Calculated properties

r2SCAN gives Rh5CuIn6 [P2/m] a resistivity times mean free path along worst axis of 21.5 ×10⁻¹⁶ Ω m².
r2SCAN predicts that Fe2N [P-1] has a resistivity times mean free path along worst axis of 24.2 ×10⁻¹⁶ Ω m² and a spin polarisation of current of -45 %.
r2SCAN predicts that Ca7Ag3N2 [Cmmm] has a resistivity times mean free path along worst axis of 36.3 ×10⁻¹⁶ Ω m².
r2SCAN gives Tb2Co3Ga9 [Cmcm] a resistivity times mean free path along worst axis of 36.0 ×10⁻¹⁶ Ω m².
r2SCAN gives V2Ni9Ge [P4/mmm] a resistivity times mean free path along worst axis of 26.7 ×10⁻¹⁶ Ω m².
r2SCAN gives TaW2 [P-3m1] a resistivity times mean free path along worst axis of 9.63 ×10⁻¹⁶ Ω m².
r2SCAN gives pentacopper silicide (Cu5Si) [Amm2] a resistivity times mean free path along worst axis of 12.0 ×10⁻¹⁶ Ω m².
r2SCAN gives Yb2CdO2(SO4) [P-1] a resistivity times mean free path along worst axis of 354 ×10⁻¹⁶ Ω m² and a spin polarisation of current of -100 %.
r2SCAN gives RhPd12Ag3 [P4/mmm] a resistivity times mean free path along worst axis of 12.0 ×10⁻¹⁶ Ω m² and a spin polarisation of current of 33 %.
r2SCAN predicts that ScCo4Al3 [P4/mmm] has a resistivity times mean free path along worst axis of 42.4 ×10⁻¹⁶ Ω m².
r2SCAN+rVV10 predicts that BaAgSnTe3 [P21/m] has a resistivity times mean free path along worst axis of 107 ×10⁻¹⁶ Ω m².
r2SCAN predicts that Y5AgSi2 [I4/mcm] has a resistivity times mean free path along worst axis of 35.6 ×10⁻¹⁶ Ω m².
r2SCAN predicts that Ti4Rh3Pt2 [C2/m] has a resistivity times mean free path along worst axis of 33.1 ×10⁻¹⁶ Ω m².
r2SCAN gives MgTiAu2 [Pmmm] a resistivity times mean free path along worst axis of 16.9 ×10⁻¹⁶ Ω m² and a spin polarisation of current of -24 %.
r2SCAN gives Ca2Pt3AlGe4 [P-4m2] a resistivity times mean free path along worst axis of 21.7 ×10⁻¹⁶ Ω m².
r2SCAN gives NdPd2Si2 [I4/mmm] a resistivity times mean free path along worst axis of 14.8 ×10⁻¹⁶ Ω m².
r2SCAN gives Sc8Ni2In [C2/m] a resistivity times mean free path along worst axis of 52.5 ×10⁻¹⁶ Ω m² and a spin polarisation of current of -10 %.
r2SCAN predicts that Ni2SbTe [P-6m2] has a resistivity times mean free path along worst axis of 11.2 ×10⁻¹⁶ Ω m².
r2SCAN gives Ag2Zn5Ga5 [C2/m] a resistivity times mean free path along worst axis of 16.8 ×10⁻¹⁶ Ω m².
r2SCAN predicts that Fe2Rh4ZnAl [P4/mmm] has a resistivity times mean free path along worst axis of 28.4 ×10⁻¹⁶ Ω m² and a spin polarisation of current of 94 %.
r2SCAN gives BaMgAg4Zn2 [R-3m] a resistivity times mean free path along worst axis of 24.0 ×10⁻¹⁶ Ω m².
r2SCAN gives Ca2PtGe3 [Fmmm] a resistivity times mean free path along worst axis of 42.7 ×10⁻¹⁶ Ω m².
r2SCAN predicts that HoAl3 [R-3m] has a resistivity times mean free path along worst axis of 19.5 ×10⁻¹⁶ Ω m².
r2SCAN gives NiCu9Au2 [P-1] a resistivity times mean free path along worst axis of 11.5 ×10⁻¹⁶ Ω m².